Calculated properties

With SCAN+rVV10, we obtain for Mn₆Bi₂P in P6̄2m, hexagonal a computed band gap of 0.00 eV.

Calculations on Co₄Ag₃In₃Sn₂ in R3m, rhombohedral with r2SCAN meta-GGA (remark: not the ground state; doubtful: the cell isn't fully relaxed) yield a computed band gap of 0.00 eV.

With DFT (PBEsol), we obtain for VPt₃ in Pmmn, orthorhombic (constrained to the NbPt₃ lattice) a computed band gap of 0.00 eV.

With HSE06+D3(BJ), we obtain for IrSeBr in Pmmn (at 3 GPa) a computed band gap of 0.66 eV.